Q: What does r2SCAN+U give for CsRu3O6 [#11]?
A: The bulk modulus is 54 GPa.

Q: What does r²SCAN give for TiO2 [Cmce]?
A: The bulk modulus is 198 GPa.
Experiment gives TiO2 (tetragonal) a bulk modulus of 206 GPa (polycrystal, 293 K, isotropic average from single-crystal data).

Task: estimate the r2SCAN+rVV10 result for Rb2Li2HfTe4 [#21].
Answer: bulk modulus 16 GPa

Task: estimate the r2SCAN+rVV10 result for BeSiSb2 [#122].
Answer: bulk modulus 64 GPa

Task: estimate the r²SCAN result for Ba3Ca3IrGa2 [#189].
Answer: bulk modulus 26 GPa

Task: estimate the r²SCAN result for FeNi3 [#65].
Answer: bulk modulus 208 GPa

Task: estimate the r²SCAN result for Ag2Au3Sc5O10 [#12].
Answer: bulk modulus 144 GPa

Q: What does r²SCAN give for Ni5Ga2SiB2 [#127]?
A: The bulk modulus is 196 GPa.

Q: What does r²SCAN give for Fe3B2 [#127]?
A: The bulk modulus is 235 GPa.

Q: What does r2SCAN+U give for PtTiCl6 [#43]?
A: The bulk modulus is 5 GPa.

Task: estimate the r²SCAN result for KAgGaAlO4 [Pc].
Answer: bulk modulus 91 GPa

Q: What does r²SCAN give for FeNi24Ga4Ge3 [#221]?
A: The bulk modulus is 208 GPa.

Task: estimate the r²SCAN result for Ti5C4Bi [P63/mmc].
Answer: bulk modulus 171 GPa

Q: What does r²SCAN give for silver antimonate [#216]?
A: The bulk modulus is 150 GPa.

Q: What does r²SCAN give for Y2ReO6 [#136]?
A: The bulk modulus is 169 GPa.

Q: What does r²SCAN give for PdTi2O6 [P42/mnm]?
A: The bulk modulus is 231 GPa.